Calculations on boron trapped by the silicon vacancy in cubic ruthenium monosilicide (space group Pm3̄m, #221) (B coordinated by 4 Ru and 1 Si) with RPBE on rescaled r²SCAN geometries (remark: not checked against measurements) yield a binding energy of interstitial B to the vacancy (positive if they attract, without zero-point energy) of 1.32 eV and a binding energy of interstitial B to the vacancy (positive if they attract, with zero-point energy from r2SCAN) of 1.37 eV. Calculations on boron trapped by the aluminum vacancy in tetragonal titanium trialuminide (space group I4/mmm, #139) (most stable Al vacancy site, B with 4 Ti and 8 Al neighbors) with r²SCAN+rVV10 on rescaled r²SCAN geometries (remark: not checked against measurements) yield a binding energy of interstitial B to the vacancy (positive if they attract, without zero-point energy) of 1.84 eV and a binding energy of interstitial B to the vacancy (positive if they attract, with zero-point energy from r2SCAN) of 1.89 eV.